r2SCAN+rVV10 run on freestanding (110)-oriented tetragonal Hf0.5Zr0.5O2 (P42/nmc) thin film with a thickness of 6 cation layers, hkl relative to a 3.6 Å × 3.6 Å × 5.2 Å cell, alternating Hf and Zr cation planes, unpassivated (remark: not checked against measurements; it may have no barrier to the lower form; only metastable) finished: tensile surface stress along the 5.06 Å in-plane lattice vector (compression negative) = 4.14 N/m, surface stress perpendicular to the 5.06 Å cell edge (tensile positive) = 6.28 N/m, absolute shear surface stress along the 5.06 Å lattice vector = 0.03 N/m